[rev-vdW-DF2] CH3CHI on the (0001) face of ruthenium precovered by 1,3-cyclohexadiene at 1.9 per nm², 1.59 nm² cell, chd: 1,3-cyclohexadiene (remark: an adsorbed state may be short-lived): minimum adsorbate–surface H–Ru distance = 1.97 Å, minimum adsorbate–surface I–Ru distance = 2.77 Å, max. C-H bond length (adsorbate) = 1.22 Å, C-C bond length of the adsorbed species = 1.44 Å, C–I bond length in the adsorbate = 2.17 Å